First-principles data

Formula & Space group & Method & Band gap E_g neglecting spin-orbit coupling (r2SCAN) [eV] \\
\hline
O4Pb2Ti & Pnma, no. 62 & DFT-r2SCAN & 2.85 \\
C6H6Cl2KNO3S & P21/c & DFT-r2SCAN & 3.42 \\
NaCuIn2S4 & I-4 & DFT-r2SCAN & 0.88 \\
RbSbZn & P-6m2, no. 187 & DFT-r2SCAN & 0.86 \\
Rb3HfS3 & C2/m & DFT-r2SCAN & 0.55 \\
AcF6H3 & R3m, no. 160 & DFT-r2SCAN & 8.10 \\
CaZn3F8 & Cm & DFT-r2SCAN & 4.64 \\
BiF6InZn & P312, no. 149 & DFT-r2SCAN & 3.68 \\